the reaction CH3CH(CH3)O* → CH3C(CH3)O* + H* on Al-terminated Al3Ti(110) by RPBE//rev-vdW-DF2 → transition-state energy relative to the adsorbed reactant 1.72 eV
gaseous Ga(acac)3, name: tris(acetylacetonato)gallium by ωB97M-V without VV10//ωB97X-D3(BJ) (remark: not checked against measurements) → mean electronic polarisability at zero frequency 34.9 Å^3
aqueous cleavage of the Si-O bond of SiF-O at a corner of the cube Si8O12, whose other corners bear H (a cluster model of SiO2) by H3PO4, 3 further explicit waters, etchant at 1 mol/L, associative path by ωB97M-V/SMD//B3LYP-D4 (remark: this method missed its lab check) → G_rel of the reactant complex (RC) at 25 °C, with the infinitely separated reactants set to zero 24.7 kJ mol⁻¹, Gibbs free energy change at 25 °C from the separated reactants to transition state 1 (Si-O bond-forming step) 54.7 kJ mol⁻¹, ΔG(INT) vs. separated reactants (adduct, 25 °C) 24.6 kJ mol⁻¹, relative Gibbs energy of TS2 (Si-O cleavage and H transfer, 25 °C, separated reactants = 0) 77.7 kJ mol⁻¹, relative free energy of the product complex (PC) at 25 °C, with the sum of the isolated reactants set to zero 23.1 kJ mol⁻¹
hexagonal Os in P63/mmc, shear displacement of 1/3[-12-10] across the (10-10) slip plane, under 3% compressive strain along the plane's normal, counting the work against that constant stress by PBEsol on r2SCAN geometries (remark: not checked against measurements) → unstable stacking energy, atoms relaxed only perpendicular to the fault plane 2156 mJ/m²
cubic diamond (C), substitutional Co dopant, charge +1 by r2SCAN → Co–C distance to the 4 nearest C neighbors 1.74 Å, Co–C bond-stretching stiffness for each of the 4 C atoms closest to Co 25.5 eV/Å²
bare Cu(111), In atom (in C6H15InN; bonded to 2 C, and to 3 Cu of the surface) of reacted (3-dimethylaminopropyl)dimethylindium (split into C6H15InN (on Cu) and CH3 (on Cu)), coverage 1.14 per nm² by r2SCAN ΔSCF on r2SCAN+rVV10 geometries (remark: its lab check passed, but had no case like this; its calibration, in a metal, may not carry over; other products may be lower) → In 3d5/2 XPS peak position on a Fermi-referenced binding-energy scale calibrated with one measured line 443.70 eV
wurtzite GaN co-doped with Ca (4.17% of cation sites) and Nb (2.08% of cation sites), stress-free, one quasi-random Ga45Ca2NbN48 cell, single domain by r2SCAN+rVV10 (remark: this method missed its lab check) → d33 3.4 pm/V, d31 -1.7 pm/V, d15 -3.5 pm/V, effective thin-film piezoelectric constant d33,f, clamped in plane, along c 2.44 pm/V
a-SiO2 slab with 4.1 surface OH per nm², reaction [C4H9O3P]H* + HfI4 → [C4H9O3P]HfI3* + HI at a full inhibitor layer of butylphosphonic acid (bound by BuPO3H2 + OH* → PC4H10O3* + H2O; 3.4 per nm²), less one molecule per cell,, 1.45 nm² cell, gas at 10 Pa by transition-state theory on HSE06-D3(BJ)//r2SCAN+rVV10 (remark: not checked against measurements; a chelated product may be lower; from a constrained structure, not a true saddle; one patch of a glass that a learned potential made; the products lie above the transition state; the slab has a lower form; with estimated vibrations) → log10 of the site-normalized net reaction rate in s⁻¹ at 150 °C, with competing channels neglected 1.9, log10 of the site-normalized net reaction rate in s⁻¹ at 250 °C, with competing channels neglected 3.9, log10 of the site-normalized net reaction rate in s⁻¹ at 350 °C, with competing channels neglected 3.9